[r2SCAN] Mg at the Σ3 (112)[1-10] symmetric tilt grain boundary in bcc W, one solute atom per 0.74 nm² (remark: only its sign was checked against measurements): effect of solute on work of separation, per solute atom, Rice-Wang (positive = cohesion-enhancing, negative = embrittling), without solute rearrangement to other surface sites = -1.70 eV, areal change in separation energy caused by the solute, with no solute rearrangement to other sites on the fracture surface = -0.37 J m-2
[CCSD(T)//ωB97X-D3(BJ)] e + Sn(GeH3)Cl3 → GeH3 + SnCl3+ + 2e (dissociative ionization, gas phase) (remark: not checked against measurements): reaction threshold energy from thermochemistry at 0 K = 11.35 eV